Ba3Ac (P63/mmc), neutral vacant Ac site, 24-atom cell, Ba-rich growth conditions; PET-OMat-S (machine-learned potential); formation energy: 0.60 eV